Calculated properties

Q: What does r2SCAN give for an O atom (bonded to 2 Ga and 1 Zn; 2.95 Å from the defect) at an O vacancy with one H 4.1 Å away (charge +1; as H on metal; the missing O was bonded to 2 Ga and 1 Zn; the metals nearest to the vacant site are Zn at 2.0 Å, Ga at 2.5 Å, Ga at 3.3 Å, In at 3.6 Å and In at 3.7 Å) in InGaZnO<sub>4</sub> in a low-density amorphous state at 4.75 g/cm³ (remark: such values missed their lab check; a learned potential made the glass; includes a lasting rearrangement of the glass)?
A: The C_Q(¹⁷O) is 4.62 MHz and the quadrupolar asymmetry parameter η<sub>Q</sub> is 0.88.

Q: What does PBEsol ΔSCF on r2SCAN+rVV10 geometries give for a Cl atom (bonded to B) of intact adsorbed BCl3 on AlN(10-10) with 1 ML of NH<sub>2</sub> on Al and 1 ML of H on N (1 ML = one per top-layer atom of that element) (adsorbed at an areal density of 1.08/nm²) (remark: its lab check passed, but had no case like this)?
A: The Cl 2p3/2 core ionization energy (relative to the vacuum level of the surface with no adsorbate, calibrated using one experimental peak) is 203.24 eV.

Task: estimate the LAK ΔSCF on r2SCAN geometries result for an In atom (neighbours O at 2.07, 2.12 and 2.17 Å; H at 1.73 Å; nearest metal Zn at 3.23 Å; 1.73 Å from the defect) at an O vacancy holding one H (charge -1; as H on metal; the missing O was bonded to 3 In and 1 Zn; nearest metals Zn at 1.8 Å, In at 1.9 Å, Zn at 2.0 Å, In at 2.8 Å and In at 3.7 Å) in amorphous In-Zn oxide (In:Zn = 1:3) (remark: not checked against measurements; a learned potential made the glass; it may ionize in a larger cell; metals trap two of the electrons, and in HSE06 such forms are almost never as stable as charge +1; includes a lasting rearrangement of the glass; without the cell's charged background, about 0.2 eV higher per unit of positive charge).
Answer: In 3d core-level shift (CLS) from the mean In binding energy in the pristine film -0.37 eV

Task: estimate the rev-vdW-DF2 with HSE06 band edges result for ruthenium substituting for magnesium (Ru<sub>Mg</sub>) in normal spinel magnesium aluminum oxide (μ<sub>i</sub> = μ<sub>i</sub>(pure element) for every species) (remark: not checked against measurements).
Answer: formation energy (E<sub>F</sub> = E<sub>g</sub>/2) 8.34 eV and most stable charge state with the Fermi level at midgap 0.00 e

Task: estimate the rev-vdW-DF2 result for an ordered monolayer of the phosphonic acid C6H7O3P (R-PO(OH)2 → RPO3H* + H*, R = phenyl, H* on a surface anion) on bare tetragonal SrTiO3(001), TiO2-ended (molecular coverage 2.2 nm⁻², 2 per periodic cell) (remark: this kind of calculation missed its lab check; such tilts were far too large).
Answer: average cant angle of the tails, measured from the surface normal 18.5 degrees

Q: What does r2SCAN give for zirconium mononitride (space group Fm-3m) (strained along the (100) plane normal, no lateral cell relaxation) (remark: past the first instability in r2SCAN)?
A: The lowest vibrational frequency of a small supercell strained 12% in tension (rigid translations removed, imaginary shown as negative) is -2.67 THz.

Task: estimate the harmonic transition-state theory on rev-vdW-DF2 result for dissociation of adsorbed SiBrCl into SiCl* and Br* on Si-terminated Mo<sub>5</sub>Si<sub>3</sub>(110) (remark: this method missed its lab check on barriers).
Answer: log10 of the rate constant of the forward reaction in s⁻¹ at 200 °C 6.6, log10 of the rate constant of the forward reaction in s⁻¹ at 300 °C 7.7, log10 of the rate constant of the forward reaction in s⁻¹ at 400 °C 8.4 and log10 k<sub>b</sub> (s⁻¹ per site, unit coverages) at 300 °C 3.6

Task: estimate the LDA result for rock-salt AlN co-doped with 4.17 at.% In and 4.17 at.% Gd (cation basis) (σ = 0, single SQS configuration, Al<sub>44</sub>In<sub>2</sub>Gd<sub>2</sub>N<sub>48</sub>) (remark: the same calculation in HSE06 missed its lab check; 4f levels left out).
Answer: calculated VBM–CBM gap (counting any defect levels) 3.53 eV

Task: estimate the binary-encounter-Bethe (BEB) theory on G0W0 levels//ωB97X-D3(BJ) result for gaseous GaMe(NH2) (name: amido(methyl)gallium) (remark: not checked against measurements).
Answer: position of the maximum in the electron ionisation cross-section 72 eV

Q: What does r2SCAN give for sodium at an interstitial site (Na<sub>i</sub>) in orthorhombic perovskite PZO (space group Pbam) (remark: this charge state isn't settled)?
A: The net atomic charge of Na from Bader analysis, defect charge state -1 is 0.81 e.

Task: estimate the r2SCAN+rVV10 result for an N atom (in a molecule with no bond to the surface; bonded to 2 C and Si; accepting an H bond from N) of intact adsorbed SiMe3(NMe2) on a-Si<sub>3</sub>N<sub>4</sub> with 4.3 NH<sub>2</sub>/nm² and 4.3 NH/nm² (adsorbed at an areal density of 0.86/nm²) (remark: one small patch, and a learned potential made the glass; the surface is metastable, as it has a lower form).
Answer: length of the N–C bond 1.46 Å, length of the N–Si bond 1.75 Å, H-bond distance as acceptor, measured to the H on the donor N 2.11 Å and z coordinate relative to the highest non-hydrogen atom of the slab without adsorbate 1.5 Å

Q: What does r2SCAN give for Mg substituting for Si at the C-core vacancy-type Frank partial dislocation in silicon carbide (space group P6<sub>3</sub>mc) (4H, 1/4[0001] Burgers vector, ⟨11-20⟩ line, (0001) fault, lowest core configuration found, one defect per 12.3 Å of dislocation line)?
A: The nearest-neighbour distance of Mg in the bulk, charge state -2 is 2.08 Å and the Löwdin atomic charge on Mg in the bulk (q = -2) is 1.58 e.

Task: estimate the TASK on r2SCAN geometries result for 4H-SiC (P63mc) with Tl on 2.78% of the Si sites (1.3×10²¹ cm⁻³) (periodic array of neutral dopants, site beside 4 C (hexagonal), at the undoped r2SCAN lattice, site symmetry 3m, no spin-orbit coupling) (remark: not checked against measurements; another form is close in energy, and other methods may prefer it; its carriers are neither clearly free nor bound).
Answer: total spin moment per impurity 0.96 μ_B, local spin moment m_Tl 0.08 μ_B and mag. moment on the atoms bonded to Tl 0.33 μ_B

Task: estimate the ωB97M-V//ωB97X-D3(BJ) result for the reaction of SiH<sub>2</sub>I<sub>2</sub> with H<sub>2</sub>O<sub>2</sub> to form SiHI<sub>2</sub>OOH and H<sub>2</sub> in the gas phase.
Answer: enthalpy change of the reaction at 298 K -79.6 kJ mol⁻¹, reaction free energy ΔG at 100 °C and 1 bar -65.7 kJ mol⁻¹, reaction free energy ΔG at 200 °C and 1 bar -62.3 kJ mol⁻¹, reaction free energy ΔG at 300 °C and 1 bar -59.2 kJ mol⁻¹ and reaction free energy ΔG at 400 °C and 1 bar -56.4 kJ mol⁻¹

Task: estimate the r2SCAN result for an O atom (bonded to 1 In and 3 Zn; 2.93 Å from the defect) at an O vacancy holding one H (charge +1; as H on metal; the missing O was bonded to 1 In and 2 Zn; nearest metals Zn at 1.7 Å, Zn at 1.9 Å, In at 2.2 Å, Zn at 3.3 Å and Zn at 3.5 Å) in non-crystalline In-Zn oxide of metal composition In:Zn = 1:1 (remark: such values missed their lab check; a learned potential made the glass).
Answer: C_Q(¹⁷O) -2.04 MHz and quadrupolar asymmetry parameter η<sub>Q</sub> 0.74

Q: What does r2SCAN with semicore states give for an O atom (bonded to 1 In, 1 Ga and 1 Zn at 1.84 to 2.09 Å) in amorphous In-Ga-Zn-O (In:Ga:Zn = 2:1:3) (pristine, quenched model 6) (remark: such values missed their lab check; a learned potential made the glass)?
A: The C_Q(¹⁷O) is 4.31 MHz.

Q: What does RPBE give for diffusion of the pair of substitutional Ti and a vacancy on Si sites along the Σ11 (113)[1-10] symmetric tilt grain boundary in fluorite NiSi2 (remark: not checked against measurements)?
A: The energy of the defect at the boundary minus that of the same defect in bulk NiSi<sub>2</sub> is -1.56 eV.

Task: estimate the r2SCAN+rVV10 result for the reaction HfH3* + F* + H2(g) → HfH4* + HF(g) at a top Hf atom (originally bonded to 6 F; already out on the surface, 6.3 Å from its lattice site) on fluorinated monoclinic HfO2(-111), with 18.3 F per nm² (in a rebuilt form of the surface, 1.31 nm² cell) (remark: not checked against measurements; includes a rearrangement of the surface; the last uptake includes an O atom's return to its site; the surface has many rebuilt forms, and lower ones may exist; the surface is metastable, as it has a lower form).
Answer: energy change on ligand uptake 2.13 eV

Q: What does optB88-vdW//rev-vdW-DF2 give for TiCpCl3 adsorbed on Al-terminated γ-TiAl(110) precovered with 3.7 CH3CH(CH2)CH3 per nm² (1.37 nm² cell) (remark: the same calculation in rev-vdW-DF2 missed its lab check on clean surfaces; the surface itself rearranges; may include a further rebuilding of the surface)?
A: The adsorption energy (negative values indicate binding) is -0.74 eV.

Q: What does HSE06 give for niobium substituting for magnesium (Nb<sub>Mg</sub>) in rock-salt magnesia (charge +1, spin 1, about D4h symmetry, nucleus: O with 6 Mg at 2.08 to 2.11 Å, 4.7 Å from the atom with the most spin, mean of 8 alike)?
A: The isotropic hyperfine parameter a for ¹⁷O is -0.41 MHz, the anisotropic part b of the ¹⁷O hyperfine interaction (A∥ = a<sub>iso</sub> + 2b) is -0.15 MHz, the ¹⁷O nuclear quadrupole coupling e²Qq/h is -0.05 MHz, the site spin magnetisation (Voronoi-cell integration) is 0.001 electrons and the p-orbital spin population in the atom's PAW sphere is 0.001 electrons.

Task: estimate the HSE06 on r2SCAN geometries result for an In atom (bonded to 6 O; to 4 O without the defect; 2.80 Å from the defect) at interstitial H (charge +1; as a hydroxyl; nearest metals In at 2.6 Å, In at 2.8 Å, In at 2.8 Å, Ga at 3.3 Å and In at 3.6 Å) in non-crystalline In-Ga oxide of metal composition In:Ga = 2:1 (remark: such values missed their lab check, which had only other elements; a learned potential made the glass).
Answer: ¹¹⁵In NMR quadrupolar coupling parameter C_Q -200 MHz

Q: What does r2SCAN with semicore states give for an In atom (bonded to 7 O at 2.12 to 2.37 Å) in amorphous In-Ga oxide (In:Ga = 3:1) (defect-free, quenched sample 5) (remark: such values missed their lab check, which had only other elements; a learned potential made the glass)?
A: The ¹¹⁵In NMR quadrupolar coupling parameter C_Q is 203 MHz.

Task: estimate the r2SCAN result for sulfur substituting for oxygen (S<sub>O</sub>) in beta-gallium(III) oxide (space group C2/m) (charge 0, at a 3-fold site of O, Cs symmetry, atom: the defect's S, with 3 Ga as neighbours).
Answer: ω<sub>E</sub> (stiffest axis, all other atoms clamped) 451 cm-1, Einstein wavenumber along the intermediate principal axis (all other atoms fixed) 343 cm-1 and single-atom vibrational frequency in the softest direction with all other atoms frozen 302 cm-1

Q: What does HISS give for interstitial H in amorphous In-Ga-Zn-O with an In:Ga:Zn atomic ratio of 2:1:1 (number of atoms: 171, sample index: 4, Fermi level: CBM, reference: ½H<sub>2</sub>) (remark: a learned potential made the glass; the activation energy is too high, to judge by measurements)?
A: The E<sub>f</sub> + E<sub>m</sub> (lowest formation energy, long-range migration barrier), q = +1 is 0.43 eV.